DFT results

r2SCAN run on La2 O6 Sn1 Sr1 (space group No. 146) finished: average net Bader charge per Sr atom = 1.58 e, average net Bader charge per La atom = 2.13 e, average net Bader charge per Sn atom = 2.51 e, average net Bader charge per O atom = -1.39 e
r2SCAN run on As1 Cr1 S1 (space group No. 29) finished: average net Bader charge per Cr atom = 1.19 e, average net Bader charge per As atom = -0.31 e, average net Bader charge per S atom = -0.88 e
r2SCAN run on CrMnRuSn (space group F-43m) finished: average net Bader charge per Cr atom = 0.48 e, average net Bader charge per Mn atom = 0.52 e, average net Bader charge per Ru atom = -0.99 e, average net Bader charge per Sn atom = -0.01 e
r2SCAN run on P1 S2 Sb1 Y4 (space group No. 10) finished: average net Bader charge per Y atom = 1.77 e, average net Bader charge per Sb atom = -1.78 e, average net Bader charge per P atom = -2.04 e, average net Bader charge per S atom = -1.63 e
r2SCAN run on La1 Pd1 Sc1 Se3 (space group No. 11) finished: average net Bader charge per La atom = 1.78 e, average net Bader charge per Pd atom = -0.26 e, average net Bader charge per Sc atom = 1.76 e, average net Bader charge per Se atom = -1.09 e
r2SCAN run on Ba2 Pt4 Sc1 Sn3 (space group No. 115) finished: average net Bader charge per Ba atom = 1.28 e, average net Bader charge per Sc atom = 1.56 e, average net Bader charge per Pt atom = -1.34 e, average net Bader charge per Sn atom = 0.41 e
r2SCAN+rVV10 run on Na2PaU2S6 (space group C2/m) finished: average net Bader charge per Na atom = 0.87 e, average net Bader charge per Pa atom = 2.15 e, average net Bader charge per U atom = 1.94 e, average net Bader charge per S atom = -1.29 e
r2SCAN+rVV10 run on I4 Ta1 (space group No. 12) finished: average net Bader charge per Ta atom = 1.64 e, average net Bader charge per I atom = -0.41 e